Simulation summary

## Be₁₂V (#139)
r2SCAN results
bare conduction-electron plasma energy Ep: 3.98 eV
minimum principal-axis bare plasma energy ħω_p,min: 3.28 eV
lowest-energy plasmon: 20.05 eV
solar absorptance of an opaque sample: 45 %
light transmittance τv of a 10 nm layer: 28 %
hyperbolic spectral bandwidth Δ(ħω): 0.00 eV